[HSE] m-ZrO2, Ag-on-Zr substitution (AgZr), net magnetization 0 μB (q = +1), 1 μB (q = 0) (remark: the same atoms are lower as another defect; the spin is unsure; one charge is never the lowest (negative U); one vibration describes it poorly; such values missed their lab check): 1D effective phonon energy ħΩ, charge +1, +1/0 CCD = 88 meV, HR factor, q = 0, starting at the q = +1 geometry = 37, 1D effective phonon energy ħΩ, charge 0, +1/0 CCD = 30 meV
[HSE] InGaZnO4 in P2/m, No. 10, complex formed by a Sn-on-Ga substitution and a Zn-on-Ga antisite (SnGa–ZnGa), cation-ordered cell, M = 1 μB at charge +1, M = 0 μB at charge 0 (remark: such values missed their lab check): 1D effective phonon energy ħΩ, charge +1, +1/0 CCD = 23 meV, relaxation energy in charge state 0, from the equilibrium geometry of charge state +1 = 1.12 eV, HR factor, q = 0, starting at the q = +1 geometry = 33, 1D effective phonon energy ħΩ, charge 0, +1/0 CCD = 30 meV, emission bandwidth at 0 K for electron capture by a center of charge +1 = 0.50 eV